DFT results

Task: estimate the HSE06 on r2SCAN geometries result for an O atom (neighbours Zn at 1.94 Å (which has 4 O), In at 2.05 Å (3 O), In at 2.14 Å (5 O); 4.84 Å from the defect) at an O vacancy holding one H (charge 0; as H on metal; the missing O was bonded to 2 In and 2 Zn; nearest metals Zn at 1.8 Å, Zn at 2.1 Å, In at 2.5 Å, In at 2.8 Å and In at 3.1 Å) in In-Zn-O in the amorphous phase (In:Zn at. ratio 2:1) (remark: a learned potential made the glass; it may ionize in a larger cell; this form is never the stable one in HSE06).
Answer: net s spin on the atom (in its PAW sphere) 0.008 electrons and net p spin on the atom (in its PAW sphere) 0.060 electrons

Task: estimate the LAK on r2SCAN geometries result for a Zn atom (neighbours O at 2.01, 2.02, 2.03 and 2.07 Å; nearest metal Ga at 2.73 Å; 2.53 Å from the defect) at an O vacancy holding one H (charge 0; as H on metal; the missing O was bonded to 2 Ga and 1 Zn; nearest metals Ga at 1.7 Å, Ga at 1.9 Å, Zn at 2.6 Å, Ga at 3.0 Å and Ga at 3.2 Å) in amorphous InGaZnO_x (In/Ga/Zn molar ratio 1/2/1) (remark: a learned potential made the glass; it may ionize in a larger cell; this form is never the stable one in HSE06).
Answer: net s spin on the atom (in its PAW sphere) 0.019 electrons, net p spin on the atom (in its PAW sphere) 0.021 electrons and net d spin on the atom (in its PAW sphere) 0.017 electrons